Computed values

FeAg₂Li₃Cl₈ [#12] | r2SCAN+U | maximum local magnetic moment: 4.03 μB | saturation magnetisation μ_0M_s: 0.00 T | energy of the lowest non-ferromagnetic order relative to the ferromagnetic state: -31 meV per magnetic atom